DFT results

compound  symmetry  case  functional  remark  result
Mg substituted at the Ni position in non-crystalline Ni₅₀Zr₅₀  -  mean over sites  DFT (r2SCAN)  a learned potential made the glass  Bader charge of Mg 1.32 e; Bader volume of Mg 7.0 Å³; magnetic moment of Mg 0 μB; distance from Mg to its nearest atom 2.57 Å
added Mg atom in a-Ru₅₀Ti₅₀  -  relaxed from the largest voids, mean over sites  DFT (r2SCAN)  a learned potential made the glass  Bader charge of Mg (at the easiest hop's saddle) 1.50 e; Bader volume of Mg (at the easiest hop's saddle) 5.7 Å³; magnetic moment of Mg (at the easiest hop's saddle) 0 μB; distance from Mg to its nearest atom (at the easiest hop's saddle) 2.57 Å
hexagonal TiB₂  P6/mmm, no. 191  vacancy-assisted magnesium migration, on Ti's site, paired with a vacancy of Ti  DFT (r2SCAN)  -  Bader charge of Mg (at the transition state) 1.66 e; magnetic moment of Mg (at the transition state) 0 μB; relaxation volume (at the transition state) 5.9 Å³; shortest Mg-B distance (at the transition state) 2.31 Å; shortest Mg-Ti distance (at the transition state) 2.57 Å
hexagonal VN  P6̄m2, no. 187  vacancy-assisted magnesium migration, on V's site, paired with a vacancy of V  DFT (r2SCAN)  a structure wasn't relaxed in its final electronic state  Bader charge of Mg (at the transition state) 1.70 e; magnetic moment of Mg (at the transition state) 0.05 μB; relaxation volume (at the transition state) 3.7 Å³; shortest Mg-N distance (at the transition state) 2.08 Å; shortest Mg-V distance (at the transition state) 2.63 Å
cubic Ir  Fm3̄m, no. 225  decohesion at a (111) layer of magnesium atoms substituting for iridium, 3.91 Mg per nm² or 1 per 4 primitive cells of the plane, neutral cell, cut between atomic planes 2.22 Å apart, with Mg in the crystal before cleaving  DFT (r2SCAN)  -  Bader charge of Mg 1.59 e; shortest Mg-Ir distance 2.718 Å; expansion normal to the sheet 0.04 Å
clean (100) surface of MgO  -  surface Mg atom (bonded to 5 O; 2.2 Å below the adsorbate-free surface's top heavy atom) beside reacted NF3 (split into FN (on Mg and O) and 2 × F (on Mg)), coverage 0.71 per nm²  r2SCAN on r2SCAN+rVV10 geometries  other products may be lower  Bader charge of Mg (ground state) 1.66 e; Bader charge of Mg (with the core hole, counting its charge) 2.25 e
added Mg atom in a-La₂Si₂O₇  -  charge +2, mean over cells  DFT (r2SCAN)  a learned potential made the glass  Bader charge of Mg (at the transition state of migration) 1.77 e; net spin moment (at the transition state of migration) 0.0 μB; distance from Mg to its nearest atom (at the transition state of migration) 1.90 Å; strain energy of the glass (at the transition state of migration) 3.04 eV
added Mg atom in a-ZrO₂  -  charge +2, mean over cells  DFT (r2SCAN)  a learned potential made the glass  Bader charge of Mg (at the start of migration) 1.76 e; net spin moment (at the start of migration) 0.0 μB; distance from Mg to its nearest atom (at the start of migration) 1.99 Å; strain energy of the glass (at the start of migration) 2.14 eV